Task: estimate the LAK on r2SCAN geometries result for a Ga atom (bonded to 4 O; to 5 O without the defect; 2.06 Å from the defect) at an O vacancy with one H 2.9 Å away (charge -1; as H on metal; the missing O was bonded to 3 Ga; the metals nearest to the vacant site are Ga at 1.5 Å, Ga at 1.6 Å, Ga at 2.1 Å, Ga at 3.1 Å and Ga at 3.5 Å) in amorphous GaZnO_x (Ga/Zn = 5/1) (remark: such values missed their lab check; a learned potential made the glass; metals trap two of the electrons).
Answer: ⁷¹Ga quadrupolar coupling constant C_Q -24.1 MHz